Computed values

Calculations on Si (C2/m) with modified Tersoff (force field) yield a lowest optical phonon frequency at Γ (imaginary shown as negative) of 76.87 cm^-1.
Calculations on TiNb₃Si₂C₆ (P3m1) with PET-OMAD-S (machine-learned potential) yield a lowest optical phonon frequency at Γ (imaginary shown as negative) of 54.09 cm^-1.
With MACE-MPA-0 (machine-learned potential), we obtain for TiTaSi₂ (P6̄m2) (+1.2% uniaxial strain parallel to [001]) a lowest optical phonon frequency at Γ (imaginary shown as negative) of 111.7 cm^-1.
Calculations on CoSn2 (I4/mcm) with DFT-PBE yield a lowest optical phonon frequency at Γ (imaginary shown as negative) of 91.91 cm^-1.
With MACE-MPA-0 (machine-learned potential), we obtain for BaPbZr₂O₆ (Cm) a lowest optical phonon frequency at Γ (imaginary shown as negative) of -35.43 cm^-1.
Calculations on KNbO3 (P4mm) (-0.75% uniaxial strain along [110]) with DFT-PBEsol yield a lowest optical phonon frequency at Γ (imaginary shown as negative) of -94.31 cm^-1, a mean clamped-ion dielectric constant of 5.707 and a directionally averaged long-wavelength refractive index of 2.389. Experiment gives unstrained KNbO3 (Amm2) an electronic permittivity of 4.69 and a refractive index of 2.2912 (single crystal, at 600 nm).
Calculations on In₅AlP₆ (Pm) with SevenNet-0 (machine-learned potential) yield a lowest optical phonon frequency at Γ (imaginary shown as negative) of 57.38 cm^-1.
With EAM (force field), we obtain for FePt₃Ni₂ (P2/m) a lowest optical phonon frequency at Γ (imaginary shown as negative) of 51.11 cm^-1.
Calculations on α-GeTe (P = 6 GPa) with DFT (LDA) (remark: doubtful: differences from other cells or methods may come from unequal k-meshes, smearings or other settings) yield a lowest optical phonon frequency at Γ (imaginary shown as negative) of 71.40 cm^-1.
Calculations on CoAgRu (I4mm) with SevenNet-0 (machine-learned potential) yield a lowest optical phonon frequency at Γ (imaginary shown as negative) of 39.85 cm^-1.
With DFT-PBEsol, we obtain for BaScGeH (P3m1) (constrained to the BaAlGeH lattice) a lowest optical phonon frequency at Γ (imaginary shown as negative) of 114.7 cm^-1.
Calculations on CsCl-type TaMo (+5.4% [001]/[110] shear strain) with DFT-PBEsol yield a lowest optical phonon frequency at Γ (imaginary shown as negative) of 223.4 cm^-1.
With DFT-PBE, we obtain for ZrSiO₄ (F4̄3m) a lowest optical phonon frequency at Γ (imaginary shown as negative) of 46.88 cm^-1, a mean clamped-ion dielectric constant of 2.311, a directionally averaged long-wavelength refractive index of 1.520 and a birefringence (n_e − n_o) of 0.000. As measured, ZrSiO4 (zircon, I41/amd) has an electronic permittivity of 3.84 (above 10^12 Hz), a refractive index of 1.923 (at 589 nm, approximate) and a size of the birefringence of 0.059 (at 589 nm).
Calculations on AgCuCl₂ (P3m1) (P = 6 GPa) with PBE+D4 yield a lowest optical phonon frequency at Γ (imaginary shown as negative) of 45.02 cm^-1.
Calculations on Ga₂BAs₃ (Imm2) (ε_biax = -3% in the (010) plane, all other strains zero) with MACE-MPA-0 (machine-learned potential) yield a lowest optical phonon frequency at Γ (imaginary shown as negative) of 75.74 cm^-1.
Calculations on In2Ga2AsSb3 (R3m) with PET-OMAD-S (machine-learned potential) yield a lowest optical phonon frequency at Γ (imaginary shown as negative) of 28.69 cm^-1.
With MACE-MPA-0 (machine-learned potential), we obtain for lonsdaleite (C) (+2% (0001) biaxial strain) a lowest optical phonon frequency at Γ (imaginary shown as negative) of 564.3 cm^-1.
Calculations on Ag₂BiAsSnS₆ (P312) with MACE-MPA-0 (machine-learned potential) yield a lowest optical phonon frequency at Γ (imaginary shown as negative) of -74.20 cm^-1.
Calculations on AlBP₂ (P4̄m2) with revPBE yield a lowest optical phonon frequency at Γ (imaginary shown as negative) of 192.0 cm^-1.
Calculations on vacancy-ordered double perovskite Cs2PdBr6 (Fm-3m) with DFT (r2SCAN) yield a lowest optical phonon frequency at Γ (imaginary shown as negative) of 44.03 cm^-1.
Calculations on tetragonal BaO2 (I4/mmm) (+2% uniaxial strain along [100], other dimensions held) with DFT-PBEsol yield a lowest optical phonon frequency at Γ (imaginary shown as negative) of 131.2 cm^-1, a mean clamped-ion dielectric constant of 3.654 and a directionally averaged long-wavelength refractive index of 1.911. As measured, unstrained BaO2 (I4/mmm) has a refractive index of 1.85 (at 589 nm, greatest principal value).
Calculations on Ag₅CuSn₂ (Pmm2) with DFT-PBE yield a lowest optical phonon frequency at Γ (imaginary shown as negative) of 50.16 cm^-1.
Calculations on ordered Zr₀.₂Hf₀.₈N (I4/m) with MACE-MPA-0 (machine-learned potential) yield a lowest optical phonon frequency at Γ (imaginary shown as negative) of 90.78 cm^-1.
Calculations on CuPt-ordered InGaAs2 (R3m) with DFT (LDA) yield a lowest optical phonon frequency at Γ (imaginary shown as negative) of 47.42 cm^-1.